Relaxed structures from a DFT study of Os on Pd's site in free-standing monolayer PdSe2 (pentagonal)

They can include metastable forms and reference structures, such as a clean host or a free molecule. Learned potentials proposed many of the starting structures, and made any amorphous part.

A slab (OsPd23Se48, charge +2), relaxed in r2SCAN+rVV10:
72
Lattice="16.9274 11.692 0 -16.9274 11.692 0 0 0 18" pbc="T T F"
Se -2.869 4.311 7.828
Se -1.239 7.262 7.774
Se -2.845 10.186 7.819
Se -6.91 7.235 7.944
Se -1.21 13.098 7.903
Se 10.048 13.087 7.916
Se -1.222 1.423 7.969
Se 10.056 7.228 7.989
Se 8.445 10.145 7.954
Se 14.115 10.096 8.029
Se 2.852 10.184 7.957
Se -6.907 13.073 8.003
Se -8.512 15.99 8.048
Se -2.832 16.011 7.982
Se 8.411 16.002 8.019
Se 4.433 7.229 8.062
Se -8.539 10.173 8.134
Se 4.427 13.138 8.077
Se 2.905 4.313 8.16
Se -1.169 18.907 8.192
Se 2.823 16.092 8.311
Pd -3.446 6.549 8.574
Pd -0.631 9.476 8.581
Pd -3.434 12.395 8.649
Pd -0.676 3.666 8.683
Pd 2.19 6.552 8.743
Pd -6.267 9.464 8.691
Pd 10.668 9.466 8.723
Pd 7.856 12.375 8.734
Pd 13.51 12.364 8.693
Se -12.587 12.932 8.672
Pd -6.269 15.301 8.738
Pd 10.66 15.317 8.682
Se 4.4 19.005 8.655
Pd 7.853 6.548 8.791
Pd 5.045 9.473 8.775
Pd 2.206 12.392 8.763
Pd -0.634 15.286 8.792
Pd -3.433 18.228 8.797
Pd -9.056 6.521 8.885
Pd -9.051 12.403 8.97
Pd 5.042 15.32 8.974
Pd -0.636 21.137 8.986
Pd 5.042 3.584 9.056
Se -4.023 8.777 9.345
Pd 2.18 18.226 9.296
Se 0.024 0.032 9.448
Se -4.041 2.927 9.386
Se -5.637 5.863 9.42
Se -0.1 5.935 9.385
Se 1.566 8.797 9.414
Se -0.042 11.679 9.423
Se 11.275 11.711 9.434
Se 1.489 2.994 9.512
Se 7.275 8.798 9.537
Se -5.624 11.682 9.457
Se 5.649 11.696 9.539
Se -4.046 14.602 9.473
Se -5.659 17.528 9.501
Se -4.073 20.456 9.55
Se 5.661 5.87 9.595
Pd -11.8 9.441 9.569
Se 1.549 14.562 9.63
Se 7.294 14.581 9.579
Os -14.722 12.465 9.746
Se -9.6 14.669 9.712
Se -9.495 8.732 9.785
Se -0.11 17.446 9.758
Se -14.003 10.265 9.909
Se 5.756 17.466 9.867
Se -11.066 11.714 10.132
Se 1.287 20.269 10.226

A slab (OsPd23Se48, charge +2), relaxed in r2SCAN+rVV10:
72
Lattice="16.9274 11.692 0 -16.9274 11.692 0 0 0 18" pbc="T T F"
Se 2.875 4.376 8.087
Se -1.291 1.451 8.199
Se -1.277 7.262 8.244
Se 4.426 7.274 8.204
Se 14.03 10.141 8.204
Se 2.823 10.184 8.23
Se -12.458 13.027 8.165
Se -8.455 16.02 8.241
Se -1.248 18.9 8.19
Se -2.893 4.331 8.319
Se 10.064 7.25 8.273
Se -14.084 10.205 8.269
Se -2.859 10.17 8.313
Se 8.452 10.178 8.291
Se -6.878 13.067 8.346
Se -1.245 13.071 8.267
Se 4.439 13.092 8.285
Se 10.054 13.11 8.331
Se -2.863 15.986 8.25
Se 2.833 15.997 8.253
Se 4.475 18.932 8.304
Se -6.867 7.232 8.386
Se -8.488 10.168 8.38
Se 8.449 16.014 8.391
Pd 5.033 3.619 8.907
Pd 2.195 6.555 8.912
Pd -0.631 21.139 8.854
Pd -0.637 3.65 8.951
Pd 7.844 6.556 9.005
Pd -0.621 9.471 9.011
Pd 5.032 9.48 9.016
Pd 10.668 9.475 9.049
Pd 2.208 12.399 9.017
Pd 13.492 12.378 9.032
Pd -0.629 15.308 8.987
Pd -3.446 18.231 9.006
Pd 2.217 18.237 8.965
Pd -3.454 6.557 9.105
Pd -11.91 9.478 9.123
Pd -6.269 9.471 9.129
Pd -9.112 12.413 9.09
Pd -3.454 12.398 9.077
Pd 7.843 12.396 9.086
Pd -6.265 15.313 9.054
Pd 5.028 15.317 9.079
Pd 10.668 15.322 9.142
Pd -9.085 6.549 9.152
Os -14.54 12.373 9.305
Se 1.605 2.865 9.382
Se -16.776 11.663 9.385
Se 5.615 5.847 9.697
Se -0.019 5.881 9.721
Se 1.613 8.774 9.729
Se -0.008 17.541 9.709
Se 1.554 20.445 9.691
Se 7.245 8.781 9.8
Se -0.008 11.699 9.78
Se 5.618 11.697 9.822
Se 11.278 11.699 9.817
Se -4.044 14.635 9.822
Se 1.587 14.628 9.763
Se -9.699 14.671 9.765
Se -5.655 17.549 9.793
Se -4.037 20.46 9.779
Se -4.034 2.906 9.861
Se -5.656 5.861 9.913
Se -9.703 8.784 9.888
Se -4.041 8.791 9.861
Se -11.352 11.732 9.866
Se -5.659 11.707 9.882
Se 7.226 14.612 9.887
Se 5.614 17.543 9.876

A slab (OsPd23Se48, charge +2, net moment 4 μB), relaxed in r2SCAN+rVV10:
72
Lattice="16.9274 11.692 0 -16.9274 11.692 0 0 0 18" pbc="T T F"
Se -1.279 1.406 8.242
Se -2.882 4.312 8.218
Se 2.857 4.364 8.199
Se -6.868 7.228 8.224
Se -1.245 7.248 8.155
Se -8.481 10.166 8.232
Se -2.849 10.167 8.163
Se 2.825 10.172 8.226
Se -6.861 13.092 8.19
Se -1.22 13.087 8.181
Se -8.476 16.03 8.229
Se -2.844 16.012 8.211
Se 10.062 7.249 8.261
Se 4.442 7.264 8.26
Se 14.059 10.147 8.277
Se 8.443 10.172 8.294
Se -12.516 13.085 8.341
Se 4.434 13.098 8.3
Se 10.059 13.079 8.291
Se 2.817 16.002 8.288
Se 8.438 16 8.287
Se -1.229 18.924 8.253
Se 4.432 18.912 8.342
Se -14.114 10.138 8.39
Pd -0.655 3.645 8.947
Pd -0.629 9.473 8.918
Pd -3.44 12.394 8.933
Pd 5.056 3.652 9.001
Pd -9.075 6.543 9.032
Pd -3.45 6.552 8.959
Pd 2.202 6.568 8.955
Pd 7.85 6.557 9.028
Pd -6.259 9.47 8.96
Pd 5.029 9.481 9.043
Pd 10.661 9.471 9.047
Os -14.733 12.389 9.014
Pd -9.061 12.4 8.995
Pd 2.201 12.393 8.999
Pd 13.462 12.388 9.032
Pd -6.259 15.318 8.976
Pd -0.626 15.307 8.969
Pd 10.659 15.319 9.035
Pd -3.447 18.234 9.003
Pd -0.651 21.139 9.046
Pd -11.872 9.448 9.079
Pd 7.843 12.394 9.065
Pd 5.03 15.315 9.078
Pd 2.199 18.219 9.072
Se 1.581 2.95 9.645
Se -0.02 0.015 9.735
Se -0.035 5.879 9.673
Se -4.036 8.787 9.698
Se 1.581 8.789 9.72
Se -5.654 11.706 9.711
Se -0.034 11.69 9.698
Se -4.039 14.613 9.717
Se -4.051 2.934 9.777
Se -5.658 5.871 9.764
Se 5.633 5.869 9.785
Se -9.639 8.778 9.791
Se 7.246 8.783 9.81
Se -11.238 11.681 9.8
Se 5.622 11.705 9.817
Se 11.258 11.7 9.826
Se -9.651 14.641 9.763
Se 1.579 14.611 9.777
Se 7.252 14.624 9.828
Se -5.66 17.538 9.766
Se -0.039 17.519 9.77
Se 5.652 17.535 9.845
Se 1.547 20.419 9.845
Se -4.053 20.451 9.804

A slab (OsPd23Se48, net moment 2 μB), relaxed in r2SCAN+rVV10:
72
Lattice="16.9274 11.692 0 -16.9274 11.692 0 0 0 18" pbc="T T F"
Se -2.859 4.312 8.233
Se 2.839 4.36 8.197
Se -6.871 7.233 8.233
Se -1.237 7.246 8.19
Se 10.068 7.249 8.242
Se 4.431 7.262 8.228
Se -8.477 10.159 8.218
Se -2.842 10.166 8.192
Se 2.818 10.174 8.228
Se -12.516 13.091 8.201
Se -6.861 13.09 8.201
Se -1.226 13.088 8.2
Se -8.47 16.021 8.213
Se -2.839 16.014 8.229
Se -1.25 1.388 8.259
Se -14.118 10.169 8.344
Se 8.45 10.171 8.259
Se 14.084 10.165 8.283
Se 4.427 13.091 8.268
Se 10.059 13.087 8.275
Se 2.817 16.004 8.266
Se 8.444 16.003 8.268
Se -1.235 18.93 8.265
Se 4.417 18.922 8.295
Pd -0.639 3.636 8.971
Pd 5.041 3.638 8.956
Pd -9.081 6.545 9.017
Pd -3.444 6.55 8.979
Pd 2.207 6.565 8.963
Pd 7.85 6.554 8.99
Pd -11.886 9.46 9.035
Pd -6.26 9.469 8.972
Pd -0.626 9.474 8.951
Pd 5.027 9.479 9.01
Pd 10.663 9.472 9.026
Os -14.726 12.394 9.007
Pd -9.069 12.395 8.969
Pd -3.441 12.393 8.961
Pd 2.201 12.394 8.995
Pd 7.844 12.395 9.033
Pd 13.471 12.393 9.037
Pd -6.26 15.316 8.977
Pd -0.625 15.309 8.985
Pd 5.028 15.314 9.041
Pd 10.662 15.319 9.026
Pd -3.448 18.234 9.014
Pd 2.195 18.222 9.037
Pd -0.638 21.15 9.053
Se 1.592 2.928 9.665
Se -0.015 5.867 9.705
Se 5.636 5.859 9.74
Se -4.041 8.785 9.727
Se 1.585 8.786 9.728
Se -5.655 11.7 9.723
Se -0.024 11.697 9.723
Se -9.681 14.623 9.725
Se -4.047 14.616 9.739
Se -4.05 2.938 9.784
Se -5.654 5.863 9.763
Se -9.665 8.782 9.768
Se 7.24 8.776 9.771
Se -11.274 11.707 9.751
Se 5.628 11.701 9.792
Se 11.262 11.698 9.801
Se 16.918 11.696 9.81
Se 1.585 14.613 9.764
Se 7.244 14.622 9.801
Se -5.665 17.538 9.762
Se -0.028 17.524 9.772
Se 5.64 17.541 9.806
Se 1.564 20.426 9.809
Se -4.056 20.459 9.793

A slab (OsPd23Se48, charge +1, net moment 3 μB), relaxed in r2SCAN+rVV10:
72
Lattice="16.9274 11.692 0 -16.9274 11.692 0 0 0 18" pbc="T T F"
Se -1.278 1.409 8.24
Se -2.878 4.318 8.219
Se 2.856 4.367 8.192
Se -6.869 7.227 8.224
Se -1.247 7.255 8.154
Se 4.434 7.263 8.238
Se -8.476 10.162 8.222
Se -2.843 10.174 8.166
Se 2.828 10.177 8.228
Se -6.856 13.089 8.193
Se -1.221 13.09 8.189
Se -8.467 16.027 8.206
Se -2.843 16.012 8.214
Se 10.062 7.253 8.257
Se 14.061 10.147 8.278
Se 8.448 10.167 8.271
Se -12.52 13.084 8.321
Se 4.431 13.092 8.283
Se 10.055 13.086 8.284
Se 2.82 16.003 8.293
Se 8.438 15.994 8.279
Se -1.228 18.924 8.262
Se 4.434 18.904 8.33
Se -14.114 10.137 8.38
Pd 2.201 6.568 8.948
Pd -0.628 9.477 8.926
Pd -3.438 12.398 8.949
Pd -0.654 3.649 8.95
Pd 5.058 3.651 8.978
Pd -9.074 6.539 9.027
Pd -3.449 6.556 8.963
Pd 7.848 6.556 9.004
Pd -6.257 9.468 8.957
Pd 5.032 9.479 9.027
Pd 10.661 9.473 9.041
Os -14.734 12.389 8.999
Pd -9.06 12.399 8.983
Pd 2.201 12.394 9.001
Pd 7.842 12.39 9.048
Pd 13.463 12.39 9.029
Pd -6.257 15.316 8.969
Pd -0.628 15.309 8.983
Pd 10.659 15.32 9.033
Pd -3.444 18.234 9.012
Pd -11.872 9.446 9.064
Pd 5.031 15.311 9.071
Pd 2.203 18.22 9.071
Pd -0.65 21.141 9.05
Se 1.581 2.948 9.633
Se -0.017 0.018 9.738
Se -0.034 5.886 9.68
Se -4.036 8.793 9.707
Se 1.581 8.788 9.714
Se -5.649 11.699 9.713
Se -0.029 11.696 9.716
Se -9.651 14.642 9.742
Se -4.043 14.619 9.734
Se -4.052 2.938 9.779
Se -5.655 5.87 9.76
Se 5.634 5.869 9.763
Se -9.642 8.774 9.781
Se 7.247 8.78 9.797
Se -11.239 11.679 9.783
Se 5.626 11.701 9.811
Se 11.258 11.702 9.812
Se 1.576 14.609 9.777
Se 7.249 14.616 9.825
Se -5.657 17.535 9.755
Se -0.03 17.522 9.78
Se 5.656 17.531 9.846
Se 1.549 20.419 9.837
Se -4.057 20.455 9.81

A slab (OsPd23Se48, charge +1, net moment 1 μB), relaxed in r2SCAN+rVV10:
72
Lattice="16.9274 11.692 0 -16.9274 11.692 0 0 0 18" pbc="T T F"
Se -1.256 7.257 8.146
Se -2.897 4.311 8.224
Se 2.881 4.381 8.159
Se -6.87 7.229 8.247
Se 4.446 7.27 8.216
Se -8.472 10.159 8.238
Se -2.85 10.174 8.174
Se 2.833 10.183 8.218
Se -6.853 13.089 8.203
Se -1.226 13.094 8.19
Se -8.467 16.022 8.213
Se -2.844 16.018 8.231
Se -1.281 1.398 8.251
Se 10.067 7.254 8.274
Se 8.451 10.168 8.284
Se 14.064 10.153 8.305
Se -12.488 13.057 8.266
Se 4.437 13.093 8.291
Se 10.057 13.085 8.304
Se 2.822 16.006 8.305
Se 8.438 15.996 8.294
Se -1.229 18.933 8.292
Se 4.43 18.912 8.342
Se -14.109 10.164 8.443
Pd -0.665 3.648 8.936
Pd 2.207 6.569 8.916
Pd -0.629 9.477 8.917
Pd 5.058 3.633 8.953
Pd -9.076 6.54 9.044
Pd -3.449 6.554 8.973
Pd 7.849 6.553 9.003
Pd -6.254 9.468 8.974
Pd 5.033 9.481 9.022
Pd -9.055 12.396 8.998
Pd -3.439 12.397 8.957
Pd 2.204 12.394 8.998
Pd -6.256 15.315 8.981
Pd -0.628 15.308 8.99
Pd -3.445 18.236 9.037
Pd -11.866 9.451 9.084
Pd 10.662 9.472 9.061
Os -14.702 12.388 9.059
Pd 7.843 12.391 9.064
Pd 13.461 12.39 9.051
Pd 5.032 15.313 9.08
Pd 10.657 15.319 9.056
Pd 2.197 18.219 9.078
Pd -0.649 21.151 9.082
Se 1.574 2.926 9.513
Se -0.027 5.886 9.653
Se 5.629 5.859 9.739
Se -4.031 8.792 9.722
Se 1.583 8.783 9.687
Se -5.65 11.701 9.727
Se -0.028 11.695 9.707
Se -9.66 14.634 9.744
Se -4.042 14.618 9.747
Se -0.012 0.025 9.778
Se -4.053 2.939 9.802
Se -5.653 5.868 9.778
Se -9.638 8.777 9.8
Se 7.245 8.775 9.797
Se -11.238 11.689 9.805
Se 5.625 11.698 9.819
Se 11.254 11.7 9.834
Se 1.578 14.605 9.777
Se 7.248 14.617 9.837
Se -5.661 17.531 9.772
Se -0.033 17.517 9.799
Se 1.542 20.408 9.85
Se -4.056 20.457 9.835
Se 5.65 17.534 9.854

A slab (OsPd23Se48, charge +1, net moment 3 μB), relaxed in HSE06:
72
Lattice="17.0428 11.6918 0 -17.0428 11.6918 0 0 0 17" pbc="T T F"
Se -1.313 1.423 7.704
Se -2.892 4.32 7.728
Se 2.903 4.376 7.685
Se -1.271 7.259 7.679
Se -2.854 10.17 7.708
Se -6.913 13.083 7.732
Se -1.242 13.083 7.723
Se -8.513 16.024 7.731
Se -2.855 16.002 7.731
Se -1.249 18.915 7.75
Se -6.926 7.227 7.756
Se 10.118 7.247 7.767
Se 4.453 7.261 7.759
Se 14.155 10.139 7.753
Se -8.52 10.162 7.752
Se 2.855 10.173 7.76
Se 8.512 10.164 7.786
Se -12.592 13.081 7.833
Se 4.449 13.084 7.806
Se 10.107 13.085 7.791
Se 2.848 15.993 7.805
Se 8.505 15.994 7.802
Se 4.466 18.888 7.832
Se -14.192 10.117 7.865
Pd -0.661 3.653 8.416
Pd 2.215 6.568 8.445
Pd -0.632 9.478 8.441
Os -14.84 12.386 8.393
Pd 5.097 3.653 8.477
Pd -9.136 6.538 8.533
Pd -3.476 6.557 8.466
Pd 7.902 6.555 8.503
Pd -11.951 9.437 8.539
Pd -6.301 9.468 8.474
Pd 5.065 9.478 8.531
Pd 10.732 9.471 8.524
Pd -9.123 12.399 8.494
Pd -3.463 12.397 8.464
Pd 2.215 12.393 8.508
Pd 7.895 12.39 8.544
Pd 13.55 12.389 8.488
Pd -6.299 15.316 8.473
Pd -0.633 15.309 8.478
Pd 10.731 15.318 8.525
Pd -3.469 18.232 8.491
Pd 2.22 18.217 8.541
Pd -0.66 21.141 8.488
Pd 5.064 15.307 8.569
Se 1.586 2.948 9.043
Se -0.02 0.028 9.131
Se -0.028 5.884 9.148
Se -4.089 2.932 9.238
Se -5.685 5.867 9.244
Se 5.681 5.871 9.239
Se -4.076 8.792 9.202
Se 1.583 8.786 9.2
Se -5.679 11.701 9.211
Se -0.018 11.7 9.208
Se -9.725 14.649 9.228
Se -4.081 14.624 9.218
Se -5.685 17.542 9.228
Se -0.018 17.533 9.235
Se -9.727 8.779 9.258
Se 7.289 8.783 9.271
Se -11.314 11.671 9.251
Se 5.675 11.702 9.291
Se 11.347 11.704 9.267
Se 1.576 14.615 9.253
Se 7.286 14.617 9.3
Se 5.702 17.529 9.321
Se 1.539 20.424 9.269
Se -4.093 20.458 9.258

A slab (OsPd23Se48, charge +1, net moment 1 μB), relaxed in HSE06:
72
Lattice="17.0428 11.6918 0 -17.0428 11.6918 0 0 0 17" pbc="T T F"
Se 2.983 4.366 7.592
Se -1.3 7.26 7.603
Se -1.3 1.368 7.675
Se -2.923 4.302 7.703
Se 4.476 7.251 7.712
Se 14.144 10.136 7.747
Se -2.867 10.173 7.692
Se 2.863 10.173 7.675
Se -1.255 13.088 7.694
Se 4.45 13.096 7.735
Se -2.865 16.005 7.739
Se 2.844 16.019 7.74
Se -1.264 18.921 7.733
Se -6.934 7.237 7.779
Se 10.12 7.238 7.795
Se -8.53 10.174 7.825
Se 8.518 10.165 7.776
Se -6.919 13.081 7.794
Se 10.11 13.089 7.788
Se -8.516 16.011 7.801
Se 8.509 16.007 7.792
Se 4.457 18.95 7.808
Se -14.215 10.204 7.875
Se -12.527 13.028 7.889
Pd -0.672 3.633 8.29
Pd 2.215 6.544 8.336
Pd -3.482 6.551 8.441
Pd -0.632 9.468 8.371
Pd 2.217 12.393 8.43
Pd -0.631 15.312 8.445
Pd 5.106 3.625 8.51
Pd -9.148 6.545 8.537
Pd 7.901 6.557 8.526
Pd -6.302 9.469 8.513
Pd 5.063 9.48 8.475
Pd 10.731 9.471 8.533
Pd -3.462 12.396 8.472
Pd 7.89 12.395 8.516
Pd 13.555 12.381 8.491
Pd -6.295 15.314 8.528
Pd 5.053 15.323 8.505
Pd 10.729 15.32 8.53
Pd -3.473 18.235 8.505
Pd 2.214 18.244 8.488
Pd -0.663 21.145 8.469
Pd -11.973 9.478 8.613
Pd -9.117 12.399 8.595
Se 1.553 2.846 8.67
Os -14.726 12.389 8.779
Se -0.029 5.867 9.029
Se 0.012 0.007 9.139
Se 1.591 8.763 9.094
Se -0.008 11.689 9.145
Se -4.089 2.926 9.241
Se 5.672 5.873 9.234
Se -4.065 8.783 9.195
Se 5.66 11.709 9.23
Se -4.067 14.623 9.242
Se 1.588 14.618 9.183
Se -0.012 17.538 9.199
Se -5.683 5.867 9.251
Se -9.751 8.771 9.296
Se 7.276 8.795 9.255
Se -5.665 11.698 9.255
Se 11.347 11.706 9.265
Se 7.266 14.624 9.263
Se -9.731 14.653 9.316
Se -5.682 17.545 9.268
Se 5.674 17.543 9.277
Se 1.528 20.443 9.252
Se -4.092 20.462 9.268
Se -11.296 11.68 9.408

A slab (OsPd23Se48, net moment 2 μB), relaxed in HSE06:
72
Lattice="17.0428 11.6918 0 -17.0428 11.6918 0 0 0 17" pbc="T T F"
Se 2.867 4.352 7.726
Se -1.255 7.243 7.716
Se -8.522 10.157 7.733
Se -2.849 10.162 7.718
Se -12.601 13.09 7.718
Se -6.914 13.087 7.719
Se -1.243 13.084 7.726
Se -8.518 16.017 7.736
Se -2.846 16.01 7.749
Se -1.267 1.382 7.783
Se -2.865 4.307 7.756
Se -6.927 7.23 7.752
Se 10.124 7.245 7.762
Se 4.448 7.255 7.754
Se -14.208 10.158 7.848
Se 2.845 10.168 7.754
Se 8.516 10.167 7.779
Se 14.186 10.162 7.796
Se 4.445 13.087 7.785
Se 10.116 13.083 7.794
Se 2.844 16.001 7.781
Se 8.512 16 7.784
Se -1.253 18.927 7.778
Se 4.438 18.919 7.806
Pd -0.642 3.633 8.474
Pd 5.076 3.635 8.461
Pd -9.143 6.545 8.51
Pd -3.468 6.549 8.478
Pd 2.221 6.563 8.469
Pd 7.903 6.552 8.491
Pd -11.969 9.461 8.519
Pd -6.302 9.468 8.468
Pd -0.629 9.473 8.457
Pd 5.059 9.477 8.51
Pd 10.733 9.47 8.521
Os -14.826 12.394 8.505
Pd -9.127 12.394 8.464
Pd -3.463 12.392 8.462
Pd 2.216 12.393 8.495
Pd 7.895 12.394 8.529
Pd 13.561 12.392 8.53
Pd -6.301 15.316 8.475
Pd -0.627 15.309 8.484
Pd 5.061 15.314 8.533
Pd 10.734 15.318 8.521
Pd -3.471 18.234 8.507
Pd 2.21 18.224 8.528
Pd -0.645 21.151 8.54
Se 1.594 2.938 9.153
Se -5.684 5.864 9.237
Se -0.008 5.868 9.186
Se 5.684 5.86 9.221
Se -9.746 8.786 9.232
Se -4.08 8.785 9.204
Se 1.587 8.787 9.211
Se 7.278 8.777 9.247
Se -11.34 11.711 9.214
Se -5.683 11.703 9.198
Se -0.013 11.7 9.205
Se -9.754 14.623 9.203
Se -4.083 14.619 9.215
Se 1.588 14.617 9.239
Se -5.692 17.541 9.236
Se -0.016 17.531 9.243
Se -4.089 2.939 9.258
Se 5.675 11.703 9.265
Se 11.347 11.7 9.274
Se 17.032 11.696 9.284
Se 7.281 14.624 9.272
Se 5.687 17.543 9.274
Se 1.564 20.433 9.275
Se -4.094 20.461 9.261

A slab (OsPd23Se48, charge +2, net moment 2 μB), relaxed in HSE06:
72
Lattice="17.0428 11.6918 0 -17.0428 11.6918 0 0 0 17" pbc="T T F"
Se -1.302 1.418 7.72
Se -2.889 4.324 7.745
Se 2.897 4.366 7.722
Se -1.261 7.257 7.703
Se -2.86 10.173 7.726
Se -6.91 13.088 7.743
Se -1.243 13.089 7.716
Se -8.519 16.016 7.74
Se -2.858 16.01 7.742
Se -1.247 18.92 7.745
Se -6.92 7.235 7.77
Se 4.458 7.245 7.776
Se 10.121 7.252 7.767
Se -8.522 10.156 7.753
Se 2.843 10.16 7.788
Se 8.512 10.166 7.774
Se 14.159 10.151 7.757
Se 4.453 13.071 7.813
Se 10.115 13.089 7.794
Se 2.852 15.995 7.795
Se 8.508 15.993 7.781
Se 4.463 18.892 7.814
Se -14.195 10.121 7.876
Se -12.607 13.085 7.882
Pd -0.66 3.65 8.44
Os -14.851 12.38 8.426
Pd 5.097 3.65 8.508
Pd -9.137 6.536 8.52
Pd -3.471 6.561 8.486
Pd 2.217 6.561 8.476
Pd 7.904 6.555 8.502
Pd -11.949 9.435 8.537
Pd -6.3 9.471 8.489
Pd -0.636 9.482 8.464
Pd 5.065 9.469 8.533
Pd 10.733 9.476 8.518
Pd -9.122 12.396 8.496
Pd -3.463 12.4 8.472
Pd 2.212 12.389 8.503
Pd 7.899 12.394 8.543
Pd 13.552 12.394 8.498
Pd -6.3 15.321 8.483
Pd -0.632 15.314 8.476
Pd 5.071 15.304 8.544
Pd 10.731 15.32 8.525
Pd -3.467 18.238 8.496
Pd 2.217 18.218 8.528
Pd -0.657 21.145 8.492
Se 1.581 2.942 9.084
Se -0.036 0.03 9.18
Se -4.089 2.938 9.249
Se -5.684 5.865 9.242
Se -0.029 5.881 9.182
Se -4.074 8.797 9.222
Se 1.575 8.775 9.212
Se -5.68 11.705 9.216
Se -0.028 11.716 9.215
Se -9.719 14.644 9.247
Se -4.08 14.63 9.22
Se 1.588 14.611 9.229
Se -0.021 17.541 9.236
Se -5.688 17.55 9.226
Se 5.689 5.868 9.258
Se -9.727 8.774 9.261
Se 7.297 8.786 9.268
Se -11.306 11.661 9.263
Se 5.679 11.689 9.279
Se 11.345 11.705 9.267
Se 7.297 14.628 9.293
Se 5.693 17.525 9.297
Se 1.541 20.418 9.269
Se -4.09 20.466 9.251

A slab (OsPd23Se48, charge -1, net moment 1 μB), relaxed in r2SCAN+rVV10:
72
Lattice="16.9274 11.692 0 -16.9274 11.692 0 0 0 18" pbc="T T F"
Se -1.26 1.391 8.207
Se -2.866 4.33 8.173
Se 2.827 4.341 8.213
Se -6.874 7.247 8.244
Se -1.229 7.248 8.206
Se 4.435 7.261 8.22
Se -2.844 10.168 8.244
Se 2.807 10.174 8.231
Se 8.451 10.169 8.232
Se 14.102 10.17 8.246
Se 10.055 13.087 8.232
Se 8.438 16.014 8.23
Se 10.072 7.236 8.251
Se -14.1 10.185 8.305
Se -8.479 10.154 8.286
Se -12.534 13.102 8.282
Se -6.859 13.092 8.265
Se -1.229 13.087 8.256
Se 4.414 13.096 8.258
Se -8.477 16.006 8.279
Se -2.835 16.008 8.293
Se 2.806 16.012 8.287
Se -1.233 18.909 8.292
Se 4.393 18.947 8.32
Pd -0.636 3.627 8.928
Pd 5.033 3.645 9.006
Pd -9.08 6.545 9.021
Pd -3.445 6.55 8.974
Pd 2.214 6.564 8.956
Pd 7.851 6.554 9.006
Pd -6.256 9.469 9.02
Pd -0.624 9.471 8.983
Pd 5.022 9.483 8.992
Pd 10.663 9.472 9.001
Os -14.726 12.394 9.014
Pd -9.063 12.389 9.037
Pd -3.441 12.39 9.024
Pd 2.201 12.393 9.011
Pd 7.843 12.397 8.996
Pd 13.465 12.398 8.984
Pd -6.261 15.316 9.04
Pd -0.62 15.305 9.043
Pd 5.025 15.317 9.029
Pd 10.657 15.319 8.98
Pd -3.45 18.234 9.042
Pd -0.631 21.142 9.034
Pd -11.891 9.467 9.083
Pd 2.187 18.225 9.072
Se -4.047 2.946 9.719
Se 1.569 2.912 9.719
Se 0.002 5.84 9.691
Se -5.653 5.85 9.747
Se 1.591 8.777 9.736
Se 7.236 8.783 9.749
Se -16.919 11.688 9.749
Se 5.633 5.878 9.754
Se -9.657 8.763 9.827
Se -4.037 8.771 9.768
Se -11.264 11.699 9.814
Se -5.653 11.695 9.783
Se -0.014 11.689 9.762
Se 5.631 11.705 9.768
Se 11.261 11.702 9.761
Se -9.701 14.612 9.791
Se -4.049 14.613 9.804
Se 1.597 14.611 9.795
Se 7.248 14.624 9.762
Se -5.67 17.549 9.8
Se -0.029 17.525 9.821
Se 5.634 17.541 9.798
Se 1.578 20.447 9.82
Se -4.049 20.477 9.767

A slab (OsPd23Se48, charge -1, net moment 3 μB), relaxed in r2SCAN+rVV10:
72
Lattice="16.9274 11.692 0 -16.9274 11.692 0 0 0 18" pbc="T T F"
Se -12.532 13.094 8.144
Se 2.818 4.363 8.173
Se -1.218 7.252 8.214
Se 4.423 7.263 8.194
Se -8.478 10.152 8.203
Se -2.832 10.167 8.213
Se 2.807 10.176 8.22
Se -6.864 13.095 8.209
Se -1.208 13.096 8.221
Se -8.471 16.019 8.197
Se -1.229 1.392 8.307
Se -2.851 4.309 8.266
Se -6.875 7.231 8.254
Se 10.066 7.252 8.267
Se -14.135 10.167 8.317
Se 8.45 10.167 8.268
Se 14.098 10.166 8.328
Se 4.423 13.084 8.257
Se 10.053 13.085 8.318
Se -2.825 16.018 8.26
Se 2.807 15.999 8.26
Se 8.441 15.993 8.271
Se -1.218 18.934 8.301
Se 4.408 18.912 8.26
Pd 5.021 3.633 8.912
Pd -9.079 12.393 8.943
Pd -0.624 3.645 9.003
Pd -9.091 6.54 9.011
Pd 7.842 6.55 8.981
Pd -3.433 6.556 9
Pd 2.208 6.568 8.959
Pd -11.902 9.45 8.996
Pd -6.257 9.469 8.972
Pd -0.612 9.481 8.971
Pd 5.013 9.474 8.994
Pd 10.665 9.47 9.049
Os -14.724 12.394 8.999
Pd -3.43 12.4 8.972
Pd 2.203 12.394 9
Pd 7.834 12.388 9.048
Pd -6.26 15.319 8.98
Pd -0.609 15.314 9.015
Pd 5.016 15.306 9.032
Pd 10.663 15.32 9.049
Pd -3.438 18.239 9.041
Pd 2.196 18.219 9.035
Pd 13.484 12.396 9.075
Pd -0.617 21.155 9.091
Se 1.612 2.929 9.673
Se -0.002 5.875 9.734
Se 5.617 5.853 9.707
Se -9.677 8.787 9.744
Se -4.034 8.795 9.746
Se 1.598 8.786 9.737
Se -11.298 11.702 9.697
Se -5.647 11.702 9.707
Se -0.017 11.702 9.748
Se -9.699 14.623 9.688
Se -4.042 2.945 9.815
Se -5.646 5.866 9.763
Se 7.225 8.77 9.76
Se 5.608 11.693 9.79
Se 11.271 11.694 9.818
Se -4.043 14.62 9.757
Se 1.6 14.612 9.78
Se 7.234 14.622 9.801
Se -5.66 17.537 9.764
Se -0.015 17.526 9.808
Se 5.619 17.537 9.787
Se 1.588 20.424 9.819
Se -4.049 20.462 9.827
Se -16.913 11.695 9.856
